First-principles data

compound	symmetry	theory	result
MgPt2SrTi	I-4m2, no. 119	r2SCAN	mean net atomic charge of Sr from Bader analysis 1.39 e; mean net atomic charge of Mg from Bader analysis 1.54 e; mean net atomic charge of Ti from Bader analysis 1.34 e; mean net atomic charge of Pt from Bader analysis -2.13 e
La3NiZn	C2/m, no. 12	r2SCAN	mean net atomic charge of La from Bader analysis 0.88 e; mean net atomic charge of Ni from Bader analysis -1.42 e; mean net atomic charge of Zn from Bader analysis -1.21 e
AuPtW	P4/nmm, no. 129	r2SCAN	mean net atomic charge of W from Bader analysis 0.56 e; mean net atomic charge of Pt from Bader analysis -0.52 e; mean net atomic charge of Au from Bader analysis -0.04 e
Mg3CrN4	Pmn21	r2SCAN	mean net atomic charge of Mg from Bader analysis 1.70 e; mean net atomic charge of Cr from Bader analysis 1.87 e; mean net atomic charge of N from Bader analysis -1.75 e
YSn	Cmcm	r2SCAN	mean net atomic charge of Y from Bader analysis 1.51 e; mean net atomic charge of Sn from Bader analysis -1.51 e
CuS4Sc6	Cmcm, no. 63	r2SCAN	mean net atomic charge of Cu from Bader analysis -2.29 e; mean net atomic charge of Sc from Bader analysis 1.48 e; mean net atomic charge of S from Bader analysis -1.65 e
MgAg2Bi	P4/mmm	r2SCAN	mean net atomic charge of Mg from Bader analysis 1.57 e; mean net atomic charge of Ag from Bader analysis -0.67 e; mean net atomic charge of Bi from Bader analysis -0.22 e
Ba3Gd2IrO9	P-3m1, no. 164	r2SCAN	mean net atomic charge of Ba from Bader analysis 1.59 e; mean net atomic charge of Gd from Bader analysis 2.09 e; mean net atomic charge of Ir from Bader analysis 2.30 e; mean net atomic charge of O from Bader analysis -1.25 e